1. BaThI$_6$ in Pmma, #51: r2SCAN meta-GGA mass per unit volume 5.51 g cm⁻³, E$_{hull}$ (compound itself excluded from the hull) 57 meV atom⁻¹, cohesive energy per atom 3.56 eV per atom
2. tristrontium tungstate in R$\bar{3}$, #148: r2SCAN meta-GGA mass per unit volume 6.04 g cm⁻³, E$_{hull}$ (compound itself excluded from the hull) 26 meV atom⁻¹, cohesive energy per atom 6.01 eV per atom